DFT results

Q: What does r2SCAN+rVV10 give for cubic SrF2(110) deposited on cubic BaSnO3(100), fit 4?
A: The work of separation W_sep is 0.974 J/m^2, the shortest distance across the interface is 2.13 angstrom and the interface dipole is -1.05 eV.

Q: What does r2SCAN+rVV10 give for rhombohedral Pt3Te4(0001) deposited on rhombohedral KLuS2(0001) (remark: this method failed a lab check: work of separation)?
A: The work of separation W_sep is 0.395 J/m^2.

Q: What does r2SCAN+rVV10 give for rhombohedral Ge4As2Te7(0001) deposited on cubic HfO2(111)?
A: The work of separation W_sep is 0.318 J/m^2, the shortest distance across the interface is 3.26 angstrom and the interface dipole is -0.000903 eV.

Q: What does r2SCAN+rVV10 give for P-3m1 Ta2C(0001) on P63/mmc Ho(0001)?
A: The work of separation W_sep is 3.52 J/m^2, the shortest distance across the interface is 3.00 angstrom and the work function difference (Ta2C minus Ho) is 1.68 eV.

Task: estimate the r2SCAN+rVV10 result for γ-Sr2GeSe4(010) deposited on anosovite-type Ta3N5(001).
Answer: work of separation W_sep 0.864 J/m^2, shortest distance across the interface 2.53 angstrom and interface dipole -0.596 eV

Task: estimate the r2SCAN+rVV10 result for distorted antiperovskite Ca3AsN(100) deposited on B2 TlCl(110).
Answer: work of separation W_sep 1.08 J/m^2, shortest distance across the interface 2.29 angstrom and interface dipole -1.46 eV

Q: What does r2SCAN+rVV10 give for cubic PtSn2(110) deposited on tetragonal TaO2(101), fit 3?
A: The work of separation W_sep is 1.26 J/m^2, the shortest distance across the interface is 2.43 angstrom and the work function difference (PtSn2 minus TaO2) is 1.01 eV.

Q: What does r2SCAN+rVV10 give for P63mc InN(11-20) on P42/mnm GeO2(110)?
A: The work of separation W_sep is 1.29 J/m^2, the shortest distance across the interface is 2.09 angstrom and the interface dipole is -2.02 eV.

Task: estimate the r2SCAN+rVV10 result for R-3m RbLaSe2(11-20) on P63/mmc MoTe2(0001).
Answer: work of separation W_sep 0.333 J/m^2, shortest distance across the interface 3.50 angstrom and interface dipole -0.319 eV

Task: estimate the r2SCAN+rVV10 result for tetragonal BaO2(110) deposited on tetragonal LaOBr(001), fit 2.
Answer: work of separation W_sep 0.295 J/m^2, shortest distance across the interface 3.38 angstrom and interface dipole -0.349 eV

Task: estimate the r2SCAN+rVV10 result for cubic Na2S(111) deposited on cubic SrTiO3(100).
Answer: work of separation W_sep 1.05 J/m^2, shortest distance across the interface 2.34 angstrom and interface dipole -1.37 eV

Q: What does r2SCAN+rVV10 give for Ni(111) on KTaO3(110) (cubic perovskite structure) (remark: this method failed a lab check: a work of adhesion's change between two substrates)?
A: The work of separation W_sep is 1.11 J/m^2, the work of adhesion (capped at twice the metal surface energy) is 1.11 J/m^2 and the wetting angle θ is 123 deg.

Task: estimate the r2SCAN+rVV10 result for tetragonal InGaP2(112) [zincblende (110)] deposited on hexagonal WSe2(0001).
Answer: work of separation W_sep 0.268 J/m^2, shortest distance across the interface 3.42 angstrom and interface dipole 0.116 eV

Q: What does r2SCAN+rVV10 give for hexagonal Ta4AlC3(0001) deposited on cubic TaN(100), fit 2?
A: The work of separation W_sep is 3.45 J/m^2, the shortest distance across the interface is 2.22 angstrom and the work function difference (Ta4AlC3 minus TaN) is 1.83 eV.

Task: estimate the r2SCAN+rVV10 result for cubic YPd3(111) deposited on hexagonal WSe2(0001) (remark: this method failed a lab check: work of separation).
Answer: work of separation W_sep 1.12 J/m^2

Q: What does r2SCAN+rVV10 give for rhombohedral Ba2NF(10-14) deposited on cubic SiGe(110)?
A: The work of separation W_sep is 1.27 J/m^2, the shortest distance across the interface is 1.69 angstrom and the interface dipole is -2.79 eV.